DFT results

CuAg3Au3In5 (P3m1)
functional: N12
mean atomic volume: 21.5 Å³ per atom

Ni2AuIn (#123)
functional: PET-OMat-S (machine-learned potential)
isotropic shear modulus μ (Hill approximation): 54.95 GPa
Hill Young's modulus E_H: 146.1 GPa
second-order elastic constant C11: 213.4 GPa
second-order elastic constant C12: 96.17 GPa
second-order elastic constant C13: 123.0 GPa
second-order elastic constant C33: 173.6 GPa

rock-salt TaC (Fm-3m), -1.2% biaxial strain in the (111) plane
functional: rev-vdW-DF2
computed band-gap energy: 0.00 eV

Mg3Al3Si2TaO14 (P321)
functional: HSE
formation energy from the elements: -2.95 eV/atom